First-principles data

Formula	Symmetry	Functional	Calculated energy gap [eV]
PtAg2Au2	Cm	AM05	0.00